Task: estimate the r2SCAN result for orthorhombic NiCs2As2 [No. 63] (elements: As and Ni).
Answer: ΔE for the lowest-energy As↔Ni site swap 3.14 eV